1. layered perovskite Ca3Ti2O7(110) with a β-Ta2N(10-10) overlayer: r2SCAN+rVV10 with HSE06 band edges (remark: this method failed a lab check: a barrier's change between two metals on one substrate) Schottky barrier to the conduction band 0.26 eV, Schottky barrier to the valence band 3.78 eV
2. monolayer HfS2 on Pb(111): r2SCAN+rVV10 with HSE06 band edges (remark: this method failed a lab check: a barrier's change between two contacts, against spectra) Schottky barrier to the conduction band 0.25 eV, Schottky barrier to the valence band 1.803 eV
3. TiC contact on Si(111): r2SCAN with HSE06 band edges (remark: this method failed its lab check) Schottky barrier to the conduction band 0.44 eV, Schottky barrier to the valence band 0.68 eV
4. monolayer α-In2Se3 (tetrahedral In down) on an AuIn2(111) electrode: r2SCAN+rVV10 with HSE06 band edges (remark: this method failed a lab check: a barrier's change between two contacts, against spectra) Schottky barrier to the conduction band 0.173 eV, Schottky barrier to the valence band 1.365 eV
5. hexagonal Si3N4(10-10) with a L12 ThRh3(111) overlayer: r2SCAN+rVV10 with HSE06 band edges (remark: this method failed a lab check: a barrier's change between two metals on one substrate) Schottky barrier to the conduction band 3.84 eV, Schottky barrier to the valence band 1.95 eV
6. amorphous Ta0.8Ba0.2O2.2/SiGe3 interface: r2SCAN with hybrid band edges (remark: a learned potential made the glass; this method failed its lab check) CBO (Ta0.8Ba0.2O2.2 − SiGe3) 1.442 eV, VBO (SiGe3 − Ta0.8Ba0.2O2.2) 3.443 eV
7. WB contact on Ga2AsP(001): r2SCAN with HSE06 band edges (remark: this method failed its lab check) Schottky barrier to the conduction band 1.15 eV, Schottky barrier to the valence band 0.66 eV
8. PtSn4 on β-Ga2O3(100): r2SCAN with HSE06 band edges (remark: this method failed its lab check) Schottky barrier to the conduction band 0.78 eV, Schottky barrier to the valence band 3.40 eV
9. tetragonal La2Pd2O5(110) with a tetragonal CuAl2(211) overlayer: r2SCAN+rVV10 with HSE06 band edges (remark: this method failed a lab check: a barrier's change between two metals on one substrate) Schottky barrier to the conduction band 0.57 eV, Schottky barrier to the valence band 2.29 eV
10. tetragonal SrTiN2(001) with a CuAu-type NbIr(110) overlayer: r2SCAN+rVV10 with HSE06 band edges (remark: this method failed a lab check: a barrier's change between two metals on one substrate) Schottky barrier to the conduction band -0.15 eV, Schottky barrier to the valence band 2.06 eV
11. amorphous Al0.9Sr0.1O0.88N0.38 on GaN: r2SCAN with hybrid band edges (remark: a learned potential made the glass; this method failed a lab check: barrier for electrons) CBO (Al0.9Sr0.1O0.88N0.38 − GaN) 1.945 eV
12. Cmcm VB(010) on Fd-3m ZnGa2O4(100): r2SCAN+rVV10 with HSE06 band edges (remark: this method failed a lab check: a barrier's change between two metals on one substrate) Schottky barrier to the conduction band 1.81 eV, Schottky barrier to the valence band 2.61 eV
13. ScSi contact on α-Ga2O3(11-20): r2SCAN with HSE06 band edges (remark: this method failed its lab check) Schottky barrier to the conduction band 0.17 eV, Schottky barrier to the valence band 4.46 eV
14. orthorhombic BaSiN2(010) with a rhombohedral Sb(0001) overlayer: r2SCAN+rVV10 with HSE06 band edges (remark: this method failed a lab check: a barrier's change between two metals on one substrate) Schottky barrier to the conduction band 3.66 eV, Schottky barrier to the valence band 0.47 eV
15. HfSn contact on InAlP2(110): r2SCAN with HSE06 band edges (remark: this method failed its lab check) Schottky barrier to the conduction band 0.93 eV, Schottky barrier to the valence band 1.30 eV
16. Pd(111) bonded to wurtzite-structured GaN(11−20): r2SCAN+rVV10 with HSE06 band edges Schottky barrier to the conduction band 1.61 eV [measured: Pd on GaN: Schottky barrier for electrons = 0.93 eV]
17. ScZn12 contact on ZnO(10-10): r2SCAN with HSE06 band edges (remark: this method failed its lab check) Schottky barrier to the conduction band -0.40 eV, Schottky barrier to the valence band 2.90 eV
18. Hf5Si3 contact on Si(110), with interfacial Y: r2SCAN with HSE06 band edges (remark: this method failed its lab check) Schottky barrier to the conduction band 0.55 eV, Schottky barrier to the valence band 0.56 eV
19. CrB contact on 3C-SiC(001): r2SCAN with HSE06 band edges (remark: this method failed its lab check) Schottky barrier to the conduction band 0.48 eV, Schottky barrier to the valence band 1.75 eV
20. In contact on ZnO(0001): r2SCAN with HSE06 band edges (remark: this method failed its lab check) Schottky barrier to the conduction band -0.24 eV, Schottky barrier to the valence band 2.74 eV [measured: In on ZnO: Schottky barrier for electrons = 0.3 eV (300 K, n-type; average where reported values spread)]
21. scheelite-type CaZnF4(101) with a rhombohedral Bi(01-12) overlayer: r2SCAN+rVV10 with HSE06 band edges (remark: this method failed a lab check: a barrier's change between two metals on one substrate) Schottky barrier to the conduction band 2.60 eV, Schottky barrier to the valence band 5.22 eV
22. Co2Si contact on Si(001), with interfacial Ti: r2SCAN with HSE06 band edges (remark: this method failed its lab check) Schottky barrier to the conduction band 0.44 eV, Schottky barrier to the valence band 0.68 eV
23. Cmcm ScGe(010) on Fm-3m GeTe(111): r2SCAN+rVV10 with HSE06 band edges (remark: this method failed a lab check: a barrier's change between two metals on one substrate) Schottky barrier to the conduction band 0.17 eV, Schottky barrier to the valence band 0.11 eV
24. I4/mmm WSi2(001) on P-4m2 HgCdTe2(001) [zincblende (100)]: r2SCAN+rVV10 with HSE06 band edges (remark: this method failed a lab check: a barrier's change between two metals on one substrate) Schottky barrier to the conduction band -0.37 eV, Schottky barrier to the valence band 0.80 eV
25. rhombohedral AlF3(10-14) with a B1 LaBi(100) overlayer: r2SCAN+rVV10 with HSE06 band edges (remark: this method failed a lab check: a barrier's change between two metals on one substrate) Schottky barrier to the conduction band 2.24 eV, Schottky barrier to the valence band 8.51 eV
26. Cu(001) bonded to baryte-structured BaSO4(001): r2SCAN+rVV10 with HSE06 band edges Schottky barrier to the conduction band 3.82 eV
27. monolayer WSSe (S side down) on a Cu(111) electrode: r2SCAN+rVV10 with HSE06 band edges (remark: this method failed a lab check: a barrier's change between two contacts, against spectra) Schottky barrier to the conduction band 0.401 eV, Schottky barrier to the valence band 1.529 eV
28. CuZn(110) bonded to SiC(110) (zinc blende type): r2SCAN+rVV10 with HSE06 band edges Schottky barrier to the conduction band 0.67 eV
29. Fm-3m Yb(100) on P21/m HfS3(001): r2SCAN+rVV10 with HSE06 band edges (remark: this method failed a lab check: a barrier's change between two metals on one substrate) Schottky barrier to the conduction band 0.07 eV, Schottky barrier to the valence band 1.87 eV
30. cubic PtP2(110) with a hexagonal Nb3S4(10-10) overlayer: r2SCAN+rVV10 with HSE06 band edges (remark: this method failed a lab check: a barrier's change between two metals on one substrate) Schottky barrier to the conduction band 0.94 eV, Schottky barrier to the valence band 0.82 eV
31. Rh(111) bonded to spinel-structured ZnAl2O4(001): r2SCAN+rVV10 with HSE06 band edges Schottky barrier to the conduction band 2.90 eV
32. amorphous Ca0.9Ti0.1O1.1/4H-SiC interface: r2SCAN with hybrid band edges (remark: a learned potential made the glass; this method failed a lab check: barrier for electrons) CBO (Ca0.9Ti0.1O1.1 − 4H-SiC) -0.575 eV